DFT results

| Crystal | Space group | System | Method | Remark | Surface energy [J/m²] |
|---|---|---|---|---|---|
| ScMnSi(100) | P4/nmm, #129 | 3.7 Å thick film | HSE06 | doubtful: it includes the strain energy of another functional's geometry | 1.82 |
| La3AgO6(110) | P2/m, #10 | 6.4 Å thick film | PBEsol | - | 0.69 |
| V3W3N4(110) | P4mm, #99 | 8.2 Å thick film | PBEsol | - | 1.81 |
| Y2CuGe6 | Amm2 | (010) surface, 6.0 Å film | PBEsol | - | 1.10 |
| LiCrSe2(11-20) | R-3m, #166 | 7.3 Å thick film | PBEsol+U+SOC | doubtful: it includes the strain energy of another functional's geometry | 0.82 |
| L10 VPt(101) | - | 19.8 Å thick film | PBEsol | - | 2.50 |
| Au2ZnAl2 | Pmmn | (010) surface, 4.3 Å film | PET-OMat-S (machine-learned potential) | - | 0.78 |
| ThCr2Si2-type BaRu2As2(101) | I4/mmm, #139 | 7.8 Å thick film | r2SCAN | - | 1.34 |
| V3W5 | P4/mmm | (110) surface, 4.4 Å film | MACE-MPA-0 (machine-learned potential) | - | 2.97 |
| Cd3Zn2SeTe4(100) | Imm2, #44 | 8.8 Å thick film | r2SCAN | - | 0.26 |
| Mg5Au3(100) | I4/mcm, #140 | 10.6 Å thick film | PBEsol | - | 1.18 |
| Fe2CoNi(11-20) | R3m, #160 | 3.7 Å thick film | MACE-MPA-0 (machine-learned potential) | - | 2.33 |
| In4GaN5(100) | Imm2, #44 | 3.4 Å thick film | HSEsol | doubtful: it includes the strain energy of another functional's geometry | 1.29 |
| LaAuO(101) | P4/nmm, #129 | 7.0 Å thick film | MACE-MPA-0+D3(BJ) (machine-learned potential) | - | 1.05 |
| Au2Sb(11-20) | P6_3/mmc, #194 | 6.2 Å thick film | MS-PBEl | doubtful: it includes the strain energy of another functional's geometry | 0.73 |
| WTiSiGe3(100) | C2, #5 | 6.3 Å thick film | HSE06 | doubtful: it includes the strain energy of another functional's geometry | 1.71 |